Li3InAl2S6 (space group I-4, no. 82) by GGA-PBEsol → lowest ω_opt(Γ) (< 0 if imaginary) 58.03 cm⁻¹, average high-frequency dielectric constant 4.663, static refractive index n(0) averaged over directions 2.159, optical birefringence (extraordinary minus ordinary) 0.053
BeHg3Te4 (space group P3m1, no. 156) by MGGAC → hole effective mass (harmonic mean over directions) 0.228 m₀
ZrVAg (space group P4/nmm, no. 129), at 7.5 GPa by GGA-PBEsol → electronic density of states near the Fermi level (within about 0.2 eV) 0.753 states/eV per atom
Pb2SnZnTe4 (space group Pm) by MACE-MPA-0 (machine-learned potential) → formation enthalpy -0.30 eV/atom
CuIn5S4Se4 (space group P-42m) by GGA-PBEsol → formation enthalpy -0.50 eV/atom
Zr2Ti2PbAs (space group I4mm, no. 107) by GGA-PBEsol → lowest ω_opt(Γ) (< 0 if imaginary) 90.95 cm⁻¹
BaNiCu (space group P-6m2, no. 187) by GGA-PBEsol (remark: without LO-TO splitting) → ω_max(Γ) 213 cm⁻¹
Zn2Si (space group R-3m, no. 166) by MACE-MPA-0 (machine-learned potential) (remark: without LO-TO splitting) → ω_max(Γ) 319 cm⁻¹